Calculations on Y2ZrInN in P4/mmm with PBEsol yield a resistivity ρ at 300 K of 41.1 μΩ-cm.
With r2SCAN, we obtain for Sc2AsSe in P4/mmm a formation energy of -1.76 eV atom⁻¹.
Calculations on TiTa2Mo3 in Cmm2 with EAM (force field) (remark: without LO-TO splitting) yield a maximum zone-center phonon frequency (no LO-TO splitting) of 275 cm^-1.
With AK13, we obtain for ZrAs2O6F2 in P-3m1 (on the lattice of ZrP2O6F2) a computed E_gap of 4.98 eV.